Calculated properties

HSE06 hybrid DFT run on MnV5B8 (space group C2) (remark: doubtful) finished: ΔH_mix relative to Mn3B4 (Immm) and V3B4 (Immm) = 2.039 meV per atom